First-principles data

crystal & symmetry & case & expt. & theory & remark & result \\
\hline
In$_{8}$GeSiO$_{16}$ & P-1, #2 & at 6 GPa & - & MACE-MPA-0+D3(BJ) (machine-learned potential) & - & volume 12.4 Å³/atom \\
MgSnSeTe & P4/mmm & -1.5% uniaxial strain along [110] & - & DFT-PBE & - & energy relative to the unstrained cell 2.237 meV/atom; uniaxial stress, positive in tension -1.675 GPa \\
NaMnAs & P4/nmm & - & - & AM05 & not the ground state & theoretical band gap 0.00 eV \\
MgTiO$_{3}$ & C2/c, #15 & - & - & DFT-PBE & - & mean distance from the Ti site to its 4 nearest neighbours 1.831 Å \\
Ag$_{4}$GeCS$_{6}$ & Cm, #8 & - & - & PET-MAD-S 1.6 (machine-learned potential) & - & volume 22.6 Å³/atom \\
HfSi$_{3}$C$_{2}$Ge$_{2}$ & P3m1, #156 & at 12 GPa & - & DFT-PBEsol & - & theoretical band gap 0.00 eV \\
moncheite (PtTe$_{2}$) & - & - & formation enthalpy = -14 kcal/mol (298 K) & vdW-DF-cx & doubtful: it includes the strain energy of another functional's geometry & formation energy -0.25 eV/atom \\
Ruddlesden–Popper Sr$_{2}$FeO$_{3}$F & - & +1% biaxial strain in the (001) plane, other dimensions held & - & DFT-PBE & - & largest spin moment on one atom 3.509 μB; mean in-plane stress, positive in tension 2.286 GPa \\
Rb5AgTe3 & P-62m & on the lattice of K5AgTe3 & - & DFT (LDA) & - & theoretical band gap 1.01 eV \\
Pb$_{3}$Zr$_{2}$SnO$_{9}$ & Pm, #6 & - & - & DFT-PBEsol & - & hole mass (harmonic mean over directions) 0.770 m_e \\
Li$_{3}$Cu & Pm-3m, #221 & - & - & SevenNet-0 (machine-learned potential) & - & volume 15.2 Å³/atom \\
W$_{2}$MoO$_{9}$ & Cmmm, #65 & +2.25% shear strain between [010] and [100] & - & DFT-PBEsol & - & mean distance to the nearest neighbour 1.899 Å; shortest distance from W to its first shell of neighbours 1.894 Å; longest distance from W to its first shell of neighbours 1.919 Å \\
HfZr$_{2}$AlN$_{4}$ & Pmm2, #25 & - & - & DFT-r2SCAN & - & volume 11.1 Å³/atom \\
LiLaTi2O6 & I-42m & at 3 GPa & - & RPBE & - & theoretical smallest direct gap 2.061 eV \\
SnTi$_{3}$S$_{8}$ & P-4, #81 & - & - & GFN1-xTB (tight binding) & doubtful: it relaxed to a cell whose proportions differ from the given one's by over 8% & lowest optical phonon at the zone centre (negative if imaginary) 35.27 cm⁻¹ \\
HfNb2V3N6 & P3m1 & - & - & SevenNet-0 (machine-learned potential) & without LO-TO splitting & highest zone-center phonon 688 cm-1 \\